Computed values

| Compound | Space group | System | Theory | Remark | Result |
|---|---|---|---|---|---|
| cesium manganese phosphide (CsMn$_{2}$P$_{2}$) | I4/mmm | (101) surface plane, 7.3 Å film | PBEsol | - | electronic density of states near the Fermi level (within about 0.2 eV) 0.436 states/eV per atom; spin polarization around the Fermi energy -54.88 %; largest atomic spin magnetic moment 2.939 μB |
| intermetallic TiCu | P$\bar{6}$m2 | - | PBEsol | - | electronic density of states near the Fermi level (within about 0.2 eV) 1.191 states/eV per atom; Fermi-surface average of v$_{F}$ 2.737 10⁵ m/s |
| ε-tantalum(III) nitride | P$\bar{6}$2m | - | PBE | - | electronic density of states near the Fermi level (within about 0.2 eV) 0.097 states/eV per atom |
| titanium niobium carbide (TiNbC$_{2}$) | R$\bar{3}$m | (11$\bar{2}$0) surface plane, 6.2 Å film | PBEsol | - | electronic density of states near the Fermi level (within about 0.2 eV) 0.555 states/eV per atom |
| Li$_{2}$GaPTe | P4/mmm | (110) surface plane, 10.1 Å film | r2SCAN+D3(BJ) | doubtful | electronic density of states near the Fermi level (within about 0.2 eV) 0.251 states/eV per atom |
| intermetallic AlCu | P$\bar{6}$m2 | (11$\bar{2}$0) surface plane, 8.4 Å film | PBE | - | electronic density of states near the Fermi level (within about 0.2 eV) 0.386 states/eV per atom |
| hafnium vanadium nitride (HfVN$_{2}$) | P$\bar{6}$m2 | (11$\bar{2}$0) surface plane, 5.9 Å film | PBEsol | - | electronic density of states near the Fermi level (within about 0.2 eV) 0.721 states/eV per atom |
| B20 manganese silicide | P2$_{1}$3 | (001) surface plane, 9.0 Å film | LDA | - | electronic density of states near the Fermi level (within about 0.2 eV) 0.558 states/eV per atom; spin polarization around the Fermi energy -31.90 %; largest atomic spin magnetic moment 3.042 μB |
| tetragonal moly disilicide | - | (110) surface plane, 6.8 Å film | AM05 | - | electronic density of states near the Fermi level (within about 0.2 eV) 0.560 states/eV per atom |
| intermetallic LaAu$_{2}$ | P6/mmm | (10$\bar{1}$1) surface plane, 10.8 Å film | PBEsol | - | electronic density of states near the Fermi level (within about 0.2 eV) 0.786 states/eV per atom |
| WRuN | P4/nmm | (100) surface, 7.1 Å film | vdW-DF-C09 | - | electronic density of states near the Fermi level (within about 0.2 eV) 0.651 states/eV per atom |
| ordered NbAs$_{0.5}$P$_{0.5}$ | Imm2 | (010) surface plane, 6.9 Å film | LDA | - | electronic density of states near the Fermi level (within about 0.2 eV) 0.600 states/eV per atom |
| intermetallic VAu$_{4}$ | I4/m | (110) surface plane, 13.8 Å film | PBEsol | - | electronic density of states near the Fermi level (within about 0.2 eV) 1.002 states/eV per atom; spin polarization around the Fermi energy 64.01 %; largest atomic spin magnetic moment 2.401 μB |
| rock-salt TaC | Fm-3m | - | PBE | - | electronic density of states near the Fermi level (within about 0.2 eV) 0.308 states/eV per atom; Fermi-surface average of v$_{F}$ 9.843 10⁵ m/s |
| KNi2S2 | I4/mmm | (101) surface, 3.7 Å film | PBE | - | electronic density of states near the Fermi level (within about 0.2 eV) 0.669 states/eV per atom; spin polarization around the Fermi energy -16.46 %; largest atomic spin magnetic moment 0.176 μB |
| intermetallic SrAl$_{4}$ | - | (100)-oriented film, about 11 Å thick | PBEsol | - | electronic density of states near the Fermi level (within about 0.2 eV) 0.390 states/eV per atom |